First-principles data

Task: estimate the GGA-PBE result for SnSi2O6 (C2, No. 5) (uniaxially strained by -0.5% along [100]).
Answer: atomic volume 14.8 Å³/atom